| Formula | Space group | Case | Functional | Remark | Result |
|---|---|---|---|---|---|
| ordered In0.875Ga0.125Se0.625S0.375 | P3m1, No. 156 | - | HLE17 | - | reciprocal of the direction-averaged inverse hole effective mass 0.467 mₑ |
| MgCu2SiS4 | Pmn21 | +0.75% biaxial strain in the (100) plane | DFT-LDA | - | reciprocal of the direction-averaged inverse hole effective mass 0.844 mₑ |
| Ca2O8ScY3 | Cm, No. 8 | - | r²SCAN | doubtful | reciprocal of the direction-averaged inverse hole effective mass 1.403 mₑ |
| Al3Ga3P2As4 | P3m1 | - | GGA-PBEsol | - | reciprocal of the direction-averaged inverse hole effective mass 0.203 mₑ |
| β-GaS | P63/mmc | - | r2SCAN+D4 | - | reciprocal of the direction-averaged inverse hole effective mass 0.542 mₑ |
| aluminium(II) oxide (AlO) | Imm2, No. 44 | -3% (010) biaxial strain, out-of-plane dimension fixed | GGA-PBEsol | - | reciprocal of the direction-averaged inverse hole effective mass 1.147 mₑ; strain energy 25.66 meV per atom; mean in-plane stress σ∥ (positive = tensile) -9.474 GPa |
| SSeW | Pm, No. 6 | uniaxial strain ∥ [001]: +2.25% | GFN1-xTB (tight binding) | doubtful: it relaxed to a cell whose proportions differ from the given one's by over 8% | reciprocal of the direction-averaged inverse hole effective mass 1.112 mₑ; strain energy 1.986 meV per atom; uniaxial stress (tension positive) 1.486 GPa |
| Cs3ErO8V2 | P-3m1, No. 164 | - | r2SCAN+SOC | doubtful | reciprocal of the direction-averaged inverse hole effective mass 3.806 mₑ |
| Ba2Cd2Cu2Te5 | C2/m, No. 12 | - | r2SCAN+D3(BJ)-ATM | - | reciprocal of the direction-averaged inverse hole effective mass 0.326 mₑ |
| MgTe2Zr | P63/mmc, No. 194 | - | r²SCAN | - | reciprocal of the direction-averaged inverse hole effective mass 0.684 mₑ |
| C11H13ClN2O | P-1, No. 2 | uniaxial strain ∥ [100]: +1% | rVV10 | doubtful | reciprocal of the direction-averaged inverse hole effective mass 3.912 mₑ |
| C10H4F3NO2S | P21/c, No. 14 | under 4 GPa pressure | HSE06+D3(BJ) | doubtful | reciprocal of the direction-averaged inverse hole effective mass 3.963 mₑ |